First-principles data

With r2SCAN, we obtain for an O atom (bonded to 4 Zn; 3.02 Å from the defect) at interstitial H (charge -1; as a hydroxyl; nearest metals Zn at 2.5 Å, Zn at 2.6 Å, In at 2.7 Å, Ga at 3.0 Å and Zn at 3.0 Å) in amorphous oxide with a metal composition of In:Ga:Zn = 1:3:6 (remark: such values missed their lab check; a learned potential made the glass; it may ionize in a larger cell; metals trap two of the electrons, and in HSE06 such forms are almost never as stable as charge +1; includes a lasting rearrangement of the glass) a NQCC C_Q for ¹⁷O of -3.13 MHz and an asymmetry ηQ of the quadrupole coupling tensor of 0.36.
With r2SCAN, we obtain for an O atom (bonded to 2 Ga and 1 Zn at 1.79 to 2.06 Å) in amorphous oxide with a metal composition of In:Ga:Zn = 3:2:1 (defect-free, quenched sample 2) (remark: such values missed their lab check; a learned potential made the glass) a NQCC C_Q for ¹⁷O of 4.02 MHz and an asymmetry ηQ of the quadrupole coupling tensor of 0.89.
Calculations on an O atom (bonded to 2 In and 2 Zn; 3.46 Å from the defect) at interstitial H (charge +1; as a hydroxyl; nearest metals Zn at 2.4 Å, Zn at 2.4 Å, In at 2.7 Å, In at 2.8 Å and In at 2.8 Å) in amorphous oxide with a metal composition of In:Ga:Zn = 2:1:3 with LAK on r2SCAN geometries (remark: such values missed their lab check; a learned potential made the glass) yield a NQCC C_Q for ¹⁷O of -1.37 MHz.
With LAK on r2SCAN geometries, we obtain for an O atom (neighbours Zn at 1.95 Å (which has 4 O), Zn at 1.97 Å (4 O), In at 2.17 Å (6 O), In at 2.19 Å (5 O); 2.5 Å from the defect) at interstitial H (charge -1; as H on metal; nearest metals Zn at 1.8 Å, Zn at 1.9 Å, In at 2.1 Å, Zn at 2.9 Å and Zn at 3.0 Å) in amorphous ternary oxide containing indium and zinc in a mole ratio of 1 to 3 (remark: such values missed their lab check; a learned potential made the glass; usually not the lowest form at this charge) a NQCC C_Q for ¹⁷O of 1.75 MHz and an asymmetry ηQ of the quadrupole coupling tensor of 0.16.
With LAK on r2SCAN geometries, we obtain for an O atom (bonded to 3 Ga; 3.95 Å from the defect) at interstitial H (charge -1; as a hydroxyl; nearest metals Ga at 2.3 Å, Ga at 2.4 Å, Ga at 2.5 Å, In at 2.5 Å and In at 2.8 Å) in amorphous oxide with a metal composition of In:Ga:Zn = 2:3:1 (remark: such values missed their lab check; a learned potential made the glass; it may ionize in a larger cell; metals trap two of the electrons, and in HSE06 such forms are almost never as stable as charge +1) a NQCC C_Q for ¹⁷O of 4.59 MHz.
Calculations on an O atom (bonded to 2 In and 2 Zn at 2.02 to 2.39 Å) in amorphous oxide with a metal composition of In:Ga:Zn = 3:1:2 (defect-free, quenched sample 5) with r2SCAN (remark: such values missed their lab check; a learned potential made the glass) yield a NQCC C_Q for ¹⁷O of 4.36 MHz and an asymmetry ηQ of the quadrupole coupling tensor of 0.75.
With HSE06 on r2SCAN geometries, we obtain for an O atom (bonded to 2 Ga and 1 Zn; 3.87 Å from the defect) at an O vacancy (charge +2; the missing O was bonded to 1 Ga and 3 Zn; nearest metals Ga at 2.3 Å, Zn at 2.6 Å, Zn at 3.1 Å, Zn at 3.5 Å and Ga at 3.6 Å) in low-density amorphous structure of InGaZnO4 at 5.53 grams per cubic centimetre (remark: such values missed their lab check; a learned potential made the glass) a NQCC C_Q for ¹⁷O of 5.95 MHz.
With LAK on r2SCAN geometries, we obtain for an O atom (bonded to 4 Zn; 3.41 Å from the defect) at an O vacancy (charge 0; the missing O was bonded to 1 Ga and 3 Zn; nearest metals Zn at 1.5 Å, Ga at 1.7 Å, Zn at 2.0 Å, Zn at 3.1 Å and Zn at 3.2 Å) in amorphous Ga-Zn oxide (Ga:Zn = 1:2) (remark: such values missed their lab check; a learned potential made the glass) a NQCC C_Q for ¹⁷O of 2.84 MHz.
With LAK on r2SCAN geometries, we obtain for an O atom (bonded to 3 In and 1 Zn; 2.75 Å from the defect) at interstitial H (charge -1; as a hydroxyl; nearest metals Zn at 2.5 Å, Ga at 2.5 Å, Zn at 2.5 Å, In at 2.6 Å and In at 2.8 Å) in amorphous oxide with a metal composition of In:Ga:Zn = 3:1:1 (remark: such values missed their lab check; a learned potential made the glass; it may ionize in a larger cell; metals trap two of the electrons, and in HSE06 such forms are almost never as stable as charge +1; includes a lasting rearrangement of the glass) a NQCC C_Q for ¹⁷O of 2.95 MHz.
With LAK on r2SCAN geometries, we obtain for an O atom (bonded to 2 In and 1 Ga; 2.92 Å from the defect) at an O vacancy holding one H (charge -1; as H on metal; the missing O was bonded to 3 In and 1 Ga; nearest metals In at 1.6 Å, In at 1.7 Å, In at 2.5 Å, In at 3.3 Å and In at 3.4 Å) in amorphous oxide with a metal composition of In:Ga:Zn = 4:1:1 (remark: such values missed their lab check; a learned potential made the glass; it may ionize in a larger cell; metals trap two of the electrons, and in HSE06 such forms are almost never as stable as charge +1) a NQCC C_Q for ¹⁷O of 4.21 MHz.
Calculations on an O atom (bonded to 2 Ga and 1 Zn; to 1 In and 2 Ga without the defect; 2.58 Å from the defect) at an O vacancy (charge +2; the missing O was bonded to 2 Ga and 1 Zn; nearest metals Zn at 2.2 Å, Ga at 2.3 Å, Ga at 2.6 Å, Zn at 3.3 Å and Zn at 3.5 Å) in amorphous In-Ga-Zn oxide (In:Ga:Zn = 1:2:1) with r2SCAN (remark: such values missed their lab check; a learned potential made the glass) yield a NQCC C_Q for ¹⁷O of 4.53 MHz and an asymmetry ηQ of the quadrupole coupling tensor of 0.67.
With HSE06 on r2SCAN geometries, we obtain for an O atom (bonded to 2 In and 2 Ga at 1.86 to 2.19 Å) in amorphous oxide with a metal composition of In:Ga:Zn = 1:3:2 (defect-free, quenched sample 2) (remark: such values missed their lab check; a learned potential made the glass) a NQCC C_Q for ¹⁷O of -1.00 MHz.
Calculations on an O atom (bonded to 1 In and 2 Zn; 3.94 Å from the defect) at an O vacancy (charge 0; the missing O was bonded to 1 In, 1 Ga and 1 Zn; nearest metals Ga at 1.5 Å, Zn at 1.6 Å, In at 2.2 Å, Zn at 3.3 Å and Zn at 3.4 Å) in amorphous oxide with a metal composition of In:Ga:Zn = 2:1:2 with HSE06 on r2SCAN geometries (remark: such values missed their lab check; a learned potential made the glass) yield a NQCC C_Q for ¹⁷O of 3.99 MHz.
With HSE06 on r2SCAN geometries, we obtain for an O atom (bonded to 2 In and 2 Zn at 1.97 to 2.40 Å) in amorphous In-Zn oxide (In:Zn = 1:1) (defect-free, quenched sample 2) (remark: such values missed their lab check; a learned potential made the glass) a NQCC C_Q for ¹⁷O of 3.83 MHz.
Calculations on an O atom (bonded to 4 In; 3.57 Å from the defect) at an O vacancy holding one H (charge +1; as H on metal; the missing O was bonded to 4 In; nearest metals In at 2.2 Å, In at 2.2 Å, In at 2.4 Å, In at 2.6 Å and In at 3.6 Å) in amorphous In2O3 with r2SCAN (remark: such values missed their lab check; a learned potential made the glass; includes a lasting rearrangement of the glass) yield a NQCC C_Q for ¹⁷O of -2.85 MHz and an asymmetry ηQ of the quadrupole coupling tensor of 0.39.
Calculations on an O atom (bonded to 3 Ga and 1 Zn at 1.93 to 2.10 Å) in amorphous In-Ga-Zn oxide (In:Ga:Zn = 1:4:1) (defect-free, quenched sample 2) with HSE06 on r2SCAN geometries (remark: such values missed their lab check; a learned potential made the glass) yield a NQCC C_Q for ¹⁷O of 2.76 MHz.